Calculated properties

- Sr2MnRh4As3 [P-4m2]: DFT-r2SCAN size of the Mn NMR quadrupolar coupling C<sub>Q</sub> 16.6 MHz, position of the highest-frequency peak in the manganese NQR spectrum 4.99 MHz
- LaY<sub>4</sub>Mg<sub>5</sub> [No. 123]: DFT-r2SCAN mean atomic volume 28.5 A^3/atom
- Y<sub>2</sub>ZrN<sub>3</sub> [No. 139]: DFT-r2SCAN yttrium electric field gradient (V<sub>zz</sub>) 3.06 ×10²¹ V/m², yttrium electric field gradient (EFG) asymmetry parameter 0.00, zirconium electric field gradient (V<sub>zz</sub>) -9.18 ×10²¹ V/m², zirconium electric field gradient (EFG) asymmetry parameter 0.00, size of the Zr NMR quadrupolar coupling C<sub>Q</sub> 39.1 MHz, position of the highest-frequency peak in the zirconium NQR spectrum 11.7 MHz
- KC<sub>4</sub>O<sub>2</sub>F<sub>2</sub> [No. 13]: DFT-r2SCAN effective mass of electrons 1.60 mₑ
- NaCu<sub>6</sub>InO<sub>8</sub> [No. 200]: DFT-r2SCAN electron density-of-states effective mass 2.9 mₑ, electron effective density of states (Nc) at room temperature 1.2e+20 cm^-3, energy of the next same-spin conduction band above the lowest conduction band 0.01 eV, hole effective mass m<sub>h</sub>* 2.4 mₑ, hole DOS effective mass 3.4 mₑ, N<sub>V</sub> (300 K) 1.5e+20 cm^-3
- murdochite-type Mg<sub>6</sub>MnO<sub>8</sub>: r2SCAN+U electron density-of-states effective mass 4.4 mₑ, electron effective density of states (Nc) at room temperature 2.3e+20 cm^-3, energy of the next same-spin conduction band above the lowest conduction band 0.30 eV, hole effective mass m<sub>h</sub>* 4.4 mₑ, hole DOS effective mass 13 mₑ, N<sub>V</sub> (300 K) 1.1e+21 cm^-3
- TlRu(HF<sub>2</sub>)F<sub>4</sub> [No. 1]: DFT-r2SCAN n(H 1s) per atom summed over filled states 0.3, mean energy of the filled hydrogen 1s states measured from the valence band edge -9.55 eV, n(F 2p) per atom summed over filled states 5.5, mean energy of the filled fluorine 2p states measured from the valence band edge -4.79 eV
- RbCaRu2O8 [P-3m1]: DFT-r2SCAN plasma frequency ω<sub>p</sub> 0.58 eV, root-mean-square Fermi velocity 0.60 ×10⁵ m/s, λ × ρ<sub>0</sub> 93.4 ×10⁻¹⁶ Ω m², lowest Drude plasma frequency 0.39 eV, maximum Drude plasma frequency 0.65 eV, ρλ along the most favorable axis 74.1 ×10⁻¹⁶ Ω m²
- NiGa<sub>2</sub>S<sub>4</sub> [No. 164]: r2SCAN+rVV10 mean atomic volume 19.4 A^3/atom
- LaIrO<sub>3</sub> [No. 62]: DFT-r2SCAN elastic modulus c<sub>11</sub> 269 GPa, elastic modulus c<sub>12</sub> 146 GPa, elastic modulus c<sub>13</sub> 202 GPa, elastic modulus c<sub>22</sub> 343 GPa, elastic modulus c<sub>23</sub> 145 GPa, elastic modulus c<sub>33</sub> 230 GPa
- Na<sub>3</sub>PaO<sub>4</sub> [No. 69]: DFT-r2SCAN ratio of bulk modulus to shear modulus 1.54, longitudinal elastic wave velocity (v<sub>l</sub>) 4.93 km/s, sound velocity v<sub>T</sub> (shear mode) 2.91 km/s, mean sound speed 3.22 km/s, T<sub>D</sub> 402 K, minimum lattice thermal conductivity κ<sub>min</sub> 1.1 W/m-K
- HfMo<sub>2</sub>Be<sub>9</sub> [No. 166]: DFT-r2SCAN average interband contribution to Im(ε) in the 800–2500 nm range 44